trigonal SiC [P3m1, no. 156], point defect Siᵢ (q = 0), 40-atom supercell, Si-rich conditions by vdW-DF-cx (remark: doubtful: it includes the strain energy of another functional's geometry) -> formation enthalpy 9.92 eV
rhombohedral CrTiC₂ [R3̄m, no. 166], point defect V_Cr (q = 0), pure-element reservoirs, 28-atom supercell by PET-OMat-S (machine-learned potential) -> formation enthalpy 4.39 eV
cubic ordered InAs₀.₂₅P₀.₇₅ [P4̄3m, no. 215], point defect V_As (q = 0), pure-element reservoirs, 32-atom supercell by PET-OMat-S+D3(BJ) (machine-learned potential) -> formation enthalpy 2.13 eV
monoclinic Ge₄SSe₂Te [Pm, no. 6], point defect S_Se (q = 0) (site 1 of 2), pure-element reservoirs, 32-atom supercell by LDA -> formation enthalpy -0.26 eV
α-Si3N4 [P31c], neutral Si vacancy (site 2 of 2), 28-atom cell, N-rich by AM05 (remark: doubtful: it includes the strain energy of another functional's geometry) -> formation enthalpy 9.23 eV
Na6TlBi [R-3m], neutral Bi vacancy, 32-atom cell, from the pure elements by LDA (remark: doubtful: it includes the strain energy of another functional's geometry) -> formation enthalpy 1.78 eV
α′-InAg₃ [Pm3̄m, no. 221], point defect Ag_In (q = 0), 32-atom supercell, Ag-rich conditions by MACE-MPA-0 (machine-learned potential) -> formation enthalpy -0.09 eV
Si5GeN8 [Pm], neutral Ge interstitial, 28-atom cell, from the pure elements by LDA (remark: doubtful: it includes the strain energy of another functional's geometry) -> formation enthalpy 5.07 eV
WN [P63/mmc], neutral W vacancy, 36-atom cell, N-rich by PBEsol -> formation enthalpy -1.38 eV
InScZnO4 [R3m], neutral Zn vacancy, 49-atom cell, from the pure elements by PBEsol -> formation enthalpy 5.86 eV
orthorhombic MoW₂TaSe₈ [Pmm2, no. 25], point defect Wᵢ (q = 0), pure-element reservoirs, 24-atom supercell by PET-OMat-S (machine-learned potential) (remark: doubtful: it includes the strain energy of another functional's geometry) -> formation enthalpy 2.91 eV
orthorhombic Cu₅Mg₃ [C222, no. 21], point defect V_Mg (q = 0) (next to 8 Cu and 4 Mg), 32-atom supercell, Mg-rich conditions by revPBE+D3(BJ) (remark: doubtful: it includes the strain energy of another functional's geometry) -> formation enthalpy 1.38 eV